Calculated properties

[r²SCAN+rVV10] MgZn8As2Se6 in Imm2: ΔEf = -0.7 eV/atom
[r²SCAN+U] Sr2LaCuNi2Te2O12 in P21: ΔEf = -2.0 eV/atom
[r²SCAN+rVV10] PbSn9O20 in Cmmm: ΔEf = -1.9 eV/atom
[DFT-r2SCAN] YAl3C3 in P-31m: ΔEf = -0.3 eV/atom
[DFT-r2SCAN] TlBa2ReO6 in P21/c: ΔEf = -2.3 eV/atom
[DFT-r2SCAN] LiCuZnSiS4 in Pc: ΔEf = -0.9 eV/atom
[DFT-r2SCAN] Ag3Al2C in P63/mmc: ΔEf = 0.0 eV/atom
[HSE06+D3] TlBi4In6GaS18 in Pm: ΔEf = -0.6 eV/atom